r2SCAN meta-GGA run on hexagonal close-packed tin (remark: doubtful) finished: average vF = 13.07 10⁵ m/s
r2SCAN meta-GGA run on AuGaSe2 (space group P3m1) (remark: doubtful) finished: average vF = 3.457 10⁵ m/s
SCAN run on NaAs (space group P4/mmm) finished: average vF = 12.37 10⁵ m/s
DFT (PBE) run on NbVN2 (space group P-6m2) finished: average vF = 2.406 10⁵ m/s
PBE+rVV10L run on CuSnO2 (space group No. 99) finished: average vF = 3.450 10⁵ m/s
DFT (PBE) run on L21 FeCo2In, +1% [111] uniaxial strain finished: average vF = 5.474 10⁵ m/s, maximum atom-resolved spin moment = 2.868 μ_B
r2SCAN meta-GGA run on rocksalt zirconium monoxide (remark: doubtful) finished: average vF = 6.793 10⁵ m/s
DFT (PBE) run on ordered ScTe0.5Se0.5 (space group No. 166) (remark: doubtful) finished: average vF = 3.433 10⁵ m/s